{"compound": "KRbCdCl₂Br₂", "space_group": "Cmcm", "method": "HSE06", "mean separation ⟨d⟩ between potassium and its 9 closest neighbors [angstrom]": 3.585}
{"compound": "K3HSe2O8", "space_group": "C2/m", "method": "HSE06", "mean separation ⟨d⟩ between potassium and its 9 closest neighbors [angstrom]": 2.974}